Calculated properties

Crystal; System; Theory; Remark; Oxygen-17 quadrupolar coupling C_Q [MHz]
indium gallium oxide (amorphous, 3 In per 1 Ga); "O atom (bonded to 3 In and 1 Ga; 2.85 Å from the defect) at an O vacancy holding two H (charge 0; as two H on metals; the missing O was bonded to 1 In and 2 Ga; nearest metals Ga at 1.9 Å, Ga at 2.0 Å, In at 2.3 Å, In at 3.2 Å and Ga at 3.2 Å)"; HSE06 on r²SCAN geometries; "such values missed their lab check; a learned potential made the glass"; -1.53